Li2MgZnSb2 (P-4m2)
functional: BEEF-vdW
lowest optical-branch frequency at the BZ center (negative for an imaginary mode): -178.6 1/cm

Al5Zn (No. 187)
functional: PBEsol
lowest optical-branch frequency at the BZ center (negative for an imaginary mode): 31.83 1/cm
phonon resistivity ρ_ph perpendicular to c at T = 300 K: 4.908 uOhm cm
c-axis electron-phonon resistivity at 300 K: 4.457 uOhm cm
λ_e-ph: 0.513
electron mean free path (EMFP) at 300 K: 13.90 nm

AlCNb2 (No. 166), +1.5% equibiaxial strain in (0001)
functional: PBEsol
lowest optical-branch frequency at the BZ center (negative for an imaginary mode): 171.3 1/cm

AsGaO4 (No. 216)
functional: PBEsol
lowest optical-branch frequency at the BZ center (negative for an imaginary mode): -151.3 1/cm
average electronic part of the relative permittivity: 2.386
directionally averaged long-wavelength refractive index: 1.545
birefringence (n_e − n_o): 0.000

rock-salt SSc, uniaxial [001] strain of -0.75%
functional: PBEsol
lowest optical-branch frequency at the BZ center (negative for an imaginary mode): 323.8 1/cm

In2O4Sr (No. 40)
functional: r²SCAN
lowest optical-branch frequency at the BZ center (negative for an imaginary mode): -64.08 1/cm
average electronic part of the relative permittivity: 3.616
directionally averaged long-wavelength refractive index: 1.902

epsilon-Ag3Sn (Pmmn), +1.5% uniaxial strain along [010]
functional: PET-MAD-S 1.6 (machine-learned potential)
lowest optical-branch frequency at the BZ center (negative for an imaginary mode): 58.42 1/cm

Bi3AsS2Se4 (Cm)
functional: HSE06+D3(BJ)
lowest optical-branch frequency at the BZ center (negative for an imaginary mode): 28.55 1/cm